Formula; Space group; Case; Theory; Remark; N(E) within ~0.2 eV of EF [states/eV per atom]
CaAu2AgZn2(11-20); P-3m1, trigonal; 8.9 Å film; r2SCAN meta-GGA; doubtful; 0.408